Calculated properties

ZrNbRuC (space group P-6m2, hexagonal), Nb-site W (W_Nb), sublattice concentration 1/8 | PET-OMAD-S (machine-learned potential) | substitution energy E_sub: 0.69 eV
CaYTeSe (space group R3m), (11-20) surface, 8.4 Å film | WC | electronic density of states near the Fermi level (within about 0.2 eV): 0.606 states/eV per atom
Ta3Al2C (space group P4132, cubic), Al-site Cd (Cd_Al), sublattice concentration 1/8 | HSE06 (remark: doubtful: it includes the strain energy of another functional's geometry) | substitution energy E_sub: 1.20 eV
LiZrCu2Au2 (space group Imm2, orthorhombic) | MS0 | ΔE_f: -0.36 eV per atom
(100) CaNi2P4 surface (space group Fddd, orthorhombic), slab thickness = 6.4 Å | SevenNet-0 (machine-learned potential) | surface energy per unit area: 0.50 J/m^2
(10-10) Fr2BiF6 surface (space group P-3m1, trigonal), slab thickness = 11.4 Å | r²SCAN-L (remark: doubtful: the average over energy may be far from the value at the Fermi level itself, and can even change the other way) | electronic density of states near the Fermi level (within about 0.2 eV): 0.576 states/eV per atom
ordered Sn0.6Si0.2Ge0.2 (space group R3m, rhombohedral) | PET-OMAD-S (machine-learned potential) | bulk modulus K: 49 GPa
Sr2Ni6Sn (space group C2/m, monoclinic) | optB86b-vdW (remark: doubtful: it includes the strain energy of another functional's geometry) | ΔE_f: -0.08 eV per atom
(11-20) Mg2Cd3S4Te surface (space group R3m, rhombohedral), slab thickness = 8.3 Å | optB88-vdW | electron affinity (EA): 3.94 eV
CuInSnTe4 (space group I-4, tetragonal) | HSE06 | computed electronic band gap: 1.16 eV
Zn3STe2 (space group C222), Al substituting for Zn (next to 4 Te), 1 in 12 | PBEsol | substitution energy E_sub: 0.79 eV
ordered In0.8Al0.2N (space group Cm, monoclinic) | r2SCAN | ΔE_f: -0.36 eV per atom
TiSe2 (titanium diselenide) (space group R-3m, rhombohedral), nanosheet, 2L | LDA | electronic density of states near the Fermi level (within about 0.2 eV): 0.303 states/eV per atom
Co5Ni2Ge4 (space group P3m1), Pt substituting for Co (next to 7 Co, 6 Ge and 1 Ni), 1 in 15 | PBEsol (remark: doubtful) | net magnetic moment of the simulation cell (spin only): 7.637 μB
kusachiite (copper bismuthate), Cu-site Pt (Pt_Cu), sublattice concentration 1/4 | TASK (remark: not the ground state) | net magnetic moment of the simulation cell (spin only): 2.999 μB | largest on-site spin moment: 0.624 μB
(010) MgHg2SSe2 surface (space group Cmc21, orthorhombic), slab thickness = 10.9 Å | r²SCAN+SOC (remark: doubtful: it includes the strain energy of another functional's geometry) | surface energy per unit area: 0.29 J/m^2
(100) CsNa2TaS4 surface (space group I-42m, tetragonal), slab thickness = 7.2 Å | TM | ionization energy: 5.74 eV
Mg4Sc6HfZr (space group I4/mmm) | PET-MAD-S 1.6 (machine-learned potential) | aggregate shear-wave velocity V_S: 2.571 km/s | Debye temperature from elastic constants: 297.5 K
TmSeO3Cl (space group Pnma) | HISS | magnetization M: 0.33 μ_B/atom
Rb2KAu3Bi2 (space group R-3m, rhombohedral), neutral Au vacancy (V_Au), supercell of 32 atoms | GAM (remark: doubtful: the cell, or its vacuum, may be too small for this result) | computed maximum bandgap in the neighbourhood of the Fermi energy: 0.425 eV
(001) Sr2NbN3 surface (space group C2/c, monoclinic), slab thickness = 6.2 Å | sX-LDA | ionization energy: 4.39 eV
NbPd12Sn3 (space group P4/mmm, tetragonal), Sn-site Ge (Ge_Sn) (site 2 of 2), sublattice concentration 1/6 | r2SCAN | substitution energy E_sub: 0.66 eV
SnO2 (stannic oxide) (space group P63/mmc, hexagonal) | LDA (remark: doubtful: it includes the strain energy of another functional's geometry) | ΔE_f: -1.39 eV per atom [expt.: SnO2 (tetragonal, P42/mnm): formation enthalpy -580.7 kJ/mol (298 K)]
(11-20) Cs3K2AuAs2 surface (space group R-3m, rhombohedral), slab thickness = 11.9 Å | HISS | electron affinity (EA): 1.54 eV
HfCo8 (space group I4/mmm, tetragonal) | BEEF-vdW | electronic density of states near the Fermi level (within about 0.4 eV): 1.064 states/eV per atom | DOS spin polarization near E_F: -64.98 % | largest on-site spin moment: 1.456 μB
TiAl (titanium aluminide) (space group P3m1, trigonal), neutral Al interstitial (Al_i), 40-atom supercell, Al-rich conditions | r2SCAN (remark: doubtful: a label or description may not fit the structure that was computed) | formation enthalpy: 2.40 eV
Mg2Cu3Ge (space group P63/mmc, hexagonal), Cu-site Fe (Fe_Cu), sublattice concentration 1/18 | HSE06 | electronic density of states near the Fermi level (within about 0.4 eV): 0.166 states/eV per atom | DOS spin polarization near E_F: -1.64 % | net magnetic moment of the simulation cell (spin only): 2.853 μB | largest on-site spin moment: 2.902 μB
Hg4S2SeTe (space group Pmm2, orthorhombic), Se-site As (As_Se), sublattice concentration 1/4 | N12 (remark: doubtful: it includes the strain energy of another functional's geometry) | substitution energy E_sub: 1.18 eV
Al5GaPAs2Sb3 (space group Cm, monoclinic) | MACE-MPA-0 (machine-learned potential) | V/N: 25.8 Å³/atom
ZrCo2Al (space group Fm-3m, cubic), Al-site Pb (Pb_Al), sublattice concentration 1/8 | PBEsol+DMFT | largest long-lived d-shell local moment in the paramagnetic state: 0.485 μB | largest unscreened (instantaneous) d-shell local moment: 1.450 μB
Al6P5Sb (space group P3m1, trigonal), P-site Si (Si_P) (site 5 of 5), sublattice concentration 1/15 | PBEsol | electronic density of states near the Fermi level (within about 0.4 eV): 0.078 states/eV per atom
C15 ZrMo2 (space group Fd-3m, cubic), Zr-site Ta (Ta_Zr), sublattice concentration 1/8 | r2SCAN | electronic density of states near the Fermi level (within about 0.4 eV): 0.550 states/eV per atom